formula; space group; functional; remark; net moment [μB/atom]
MoBeB; Pnma; DFT-r2SCAN; -; 0.00
CsCrO₃Br; C2/m; r2SCAN+U; -; 0.00
AcIBr₂; P2₁/m; rev-vdW-DF2; -; 0.00
Y₃ThPSe₅; P2₁/m; r2SCAN+rVV10; -; 0.00
Tl₄CdF₆; I4/mmm; HSEsol; -; 0.00
LiInS2; Pna21; r2SCAN+rVV10; -; 0.00
NaMn₂AgBi₂; P4mm; r2SCAN+rVV10; -; 0.00
Ba₃SbBr₃; Pm3̄m; r2SCAN+rVV10; -; 0.00
V₂OF₃; Cmcm; DFT-r2SCAN; the magnetic order is undecided; 0.83
Rb₂PtI₄; P4/mmm; r2SCAN+rVV10; -; 0.00
Th₂PaIr₃Pd₂; Cmcm; DFT-r2SCAN; -; 0.00
PrMg₃Bi₄; P3̄m1; DFT-r2SCAN; 4f moments left out; 0.00
AcNiF₇; P2₁; DFT-r2SCAN; -; 0.00
Ni₆SiSe₂; I4mm; DFT-r2SCAN; the magnetic order is undecided; 0.02
Sr2CdZrO5; Ima2; DFT-r2SCAN; -; 0.00
LiVSe₂; P3̄m1; r2SCAN+rVV10; the magnetic order is undecided; 0.50
bromine nitrate; P2₁2₁2₁; r2SCAN+D4; -; 0.00
zirconium monobromide; P3m1; r2SCAN+rVV10; the magnetic order is undecided; 0.04
Cs2TlCl5; P4/mmm; DFT-r2SCAN; -; 0.00
Ba₄Nb₂WO₁₂; R3m; DFT-r2SCAN; -; 0.00
Na2BrCl3; R-3m; DFT-r2SCAN; -; 0.00
BaLa2U2O10; R-3m; DFT-r2SCAN; -; 0.00
lithium manganese borate; P6̄; DFT-PBE; -; 0.00
Li₂Mn₂Hg₁₃O₃; Cm; DFT-r2SCAN; -; 0.02